Calculated properties

When the reaction Ta-O-H* + ZnEt2 → Ta-O-ZnEt* + C2H6 (next cycle's ligand exchange; following O-H* + TaCl5 → O-TaCl4* + HCl and then O-TaCl4* + H2O → O-TaCl3(OH)* + HCl and then O-TaCl3(OH)* + H2O → O-TaCl2(OH)2* + HCl and then O-TaCl2(OH)2* + H2O → O-TaCl(OH)3* + HCl and then O-TaCl(OH)3* + H2O → O-Ta(OH)4* + HCl; the grafted Ta is bonded to one O and one OH of the surface) on (101) face of α-cristobalite (SiO2) bearing 4.9 single silanols (≡Si–OH) per square nanometre (1.63 nm² cell) is calculated with rev-vdW-DF2//r2SCAN+rVV10 (remark: not checked against measurements), the initial-state adsorption energy ΔE_ads (negative if energetically favourable) is -0.61 eV, the E(separated products) − E(separated reactants) is -1.51 eV, the energy of reaction with all products still adsorbed, relative to the isolated reactants is -1.62 eV and the desorption energy E_des of the gaseous product is 0.11 eV.